First-principles data

| Formula | Symmetry | Functional | Mean atomic volume [Å³ per atom] |
|---|---|---|---|
| monoclinic Mo3W6Nb | P2_1/m, No. 11 | DFT (r2SCAN) | 16 |
| monoclinic La6TeSe2S3 | C2/m, No. 12 | r2SCAN+rVV10 | 28 |
| orthorhombic Ga4IrNiY2 | Amm2, No. 38 | DFT (r2SCAN) | 18 |
| orthorhombic Sr6Si5N2 | Pmmn, No. 59 | DFT (r2SCAN) | 25 |